DFT results

When the La_Hf defect at the head-to-tail 90° (011) domain wall in Pca21 HfO$_{2}$ (a twin that exchanges b and c, by the operation (a,c,b), charge -1, defect at (0, 0, 0) of the non-polar parent's cell, one defect per 74 Å² of wall) is calculated with HSE06 on r2SCAN+rVV10 geometries (remark: not checked against measurements; the periodic cell distorts the wall's potential step; uncorrected for its images' field, which can attract the wall), the size of its energy difference between the two domains is 0.001 eV. We ran PBE0-D3(BJ)//ωB97X-D3(BJ) on the gas-phase dissociative electron attachment e⁻ + ZnEt(OH) → Zn(OH)⁻ + C2H5 (remark: not checked against measurements) and found that its thermochemical threshold energy at 0 K is 1.38 eV. We ran transition-state theory on optB88-vdW//r2SCAN+rVV10 on the reaction [C2H6N]* + Ru(C6H6)(chd) → [C2H6N]Ru(C6H6)* + chd (Ru(C6H6)(chd) = (benzene)(1,3-cyclohexadiene)ruthenium) at a full inhibitor layer of bis(dimethylamino)dimethylsilane (bound by SiMe2(NMe2)2 → SiC4H12N* + C2H6N*; 1.1 per nm²), less one molecule per cell, on pristine TiN(100) (1.78 nm² cell, gas at 10 Pa) (remark: not checked against measurements; from a constrained structure, not a true saddle; its electronic state is in doubt; with estimated vibrations) and found that its log10 of the rate constant of the reaction from the adsorbed state in s⁻¹ (250 °C) is -23.0. We ran DD-PBE0 on HSE06 geometries on a vacant oxygen site adjacent to a vacant oxygen site in zircon-type hafnium silicate (charge +1, spin 1/2, about C2v symmetry, nucleus: Hf with 6 O at 2.09 to 2.21 Å, 2.93 Å from the atom with the most spin) and found that its net spin on the atom (in its Voronoi cell) is 0.095 electrons. When the GeFI$_{2}$⁺ + I + 2e⁻ channel in electron ionization of gaseous GeFI$_{3}$ is calculated with ωB97M-V//ωB97X-D3(BJ) (remark: not checked against measurements), the thermochemical threshold energy at 0 K is 10.41 eV. When wurtzite GaN with Y on 4.17% of the cation sites (stress-free, one quasi-random Ga46Y2N48 cell) is calculated with r2SCAN meta-GGA (remark: not checked against measurements), the electromechanical coupling kt² is 2.0 %. We ran r2SCAN-D4//ωB97X-D3(BJ) on gaseous Ti(OMe) (name: methoxotitanium) (remark: not checked against measurements; a ground state's spin is unsure) and found that its vertical ionization energy is 6.20 eV, its adiabatic ionization energy is 6.04 eV, its vertical electron affinity is 0.52 eV and its adiabatic electron affinity is 0.56 eV. When a freestanding (110)-oriented monoclinic HfO$_{2}$ (P21/c) thin film with a thickness of 12 cation layers (bare) is calculated with r2SCAN+rVV10 (remark: not checked against measurements), the mean bond length in cation layer 1 (counted from the surface, mean of both faces) is 2.063 Å, the mean bond length in cation layer 2 (counted from the surface, mean of both faces) is 2.122 Å, the mean bond length in cation layer 3 (counted from the surface, mean of both faces) is 2.117 Å, the mean bond length in cation layer 4 (counted from the surface, mean of both faces) is 2.124 Å, the mean bond length in cation layer 5 (counted from the surface, mean of both faces) is 2.124 Å and the mean bond length in cation layer 6 (counted from the surface, mean of both faces) is 2.125 Å. When the 13 O atoms (those within 4 Å of the defect) at an O vacancy holding one H (charge -1; as H on metal; the missing O was bonded to 2 In and 1 Ga; nearest metals Ga at 2.1 Å, Ga at 2.3 Å, In at 2.6 Å, In at 2.8 Å and In at 3.5 Å) in InGaZnO$_{4}$ with an amorphous structure is calculated with r2SCAN meta-GGA (remark: not checked against measurements; a learned potential made the glass; it may ionize in a larger cell; metals trap two of the electrons, and in HSE06 such forms are almost never as stable as charge +1; without the cell's charged background, about 0.2 eV higher per unit of positive charge), the mean initial-state O 1s binding-energy shift (relative to the same atoms without the defect) is 0.10 eV. We ran ωB97X-D3(BJ) on gaseous SiMe2(SiH3)⁻ (singlet, anion of: dimethyl(silyl)silicon) and found that its Si-C distance (center to ligand) is 1.952 Å, its Si-Si distance is 2.356 Å, its C-Si-C angle (at the central atom) is 98 degrees and its C-Si-Si angle (at the central atom) is 96 degrees. We ran HISS on a regular C-C bond with added F near the interface of SiO2 on the polar faces of 4H-SiC (model 4) (1.1 Å into the 4H-SiC from interface 1, the Si face, (0001), of 4H-SiC against SiO2) (remark: one site in one model; shallow levels aren't counted; the passivant doesn't stay bonded at the defect; the defect moves or rebonds away from this site) and found that its stable charge with the Fermi level at the VBM of 4H-SiC is 1 e and its stable charge with the Fermi level at the CBM of 4H-SiC is -1 e. We ran HSE06 hybrid DFT on a vacant gallium site adjacent to a vacant nitrogen site in wurtzite gallium nitride (space group #186) (charge +3, spin 3/2, about Cs symmetry, nucleus: Ga with 4 N at 1.93 to 1.94 Å, 1.94 Å from the atom with the most spin, mean of 2 alike, the lower in isotropic coupling's size of 2 such) (remark: a state with opposed spins is lower; the ground state is unsure) and found that its net spin on the atom (in its Voronoi cell) is -0.001 electrons, its net s spin on the atom (in its PAW sphere) is -0.006 electrons, its net p spin on the atom (in its PAW sphere) is -0.009 electrons and its net d spin on the atom (in its PAW sphere) is 0.010 electrons.